DFT results

crystal, functional, net atoms-in-molecules (AIM) charge of the adsorbate [e], Δφ on adsorption at 1.02 nm² per adsorbate [eV], highest harmonic vibrational frequency of the adsorbate [1/cm]
BOH adsorbate on Ru(0001), rev-vdW-DF2, 0.05, -0.24, 3665